TiPtSi2 [Pmn2_1] was studied in PBE, where its DOS within ~0.2 eV of E_F equals 0.427 states/eV per atom.
Within PBE+D3(BJ), ZrReS3Te [P3m1] (+2.4% biaxial strain in the (0001) plane, other dimensions held) is found to have a DOS within ~0.2 eV of E_F of 0.723 states/eV per atom, a strain energy of 9.292 meV atom⁻¹ and an average in-plane normal stress (+ tensile, − compressive) of 3.501 GPa.
NiAuSn8 [C222] was studied in PBE, where its DOS within ~0.2 eV of E_F equals 0.388 states/eV per atom.
Within r2SCAN, NiSc [Pm-3m] (+3% biaxial strain in the (001) plane, other dimensions held) (remark: doubtful: the k-mesh, or the interpolation on it, may be too coarse) is found to have a DOS within ~0.2 eV of E_F of 0.660 states/eV per atom.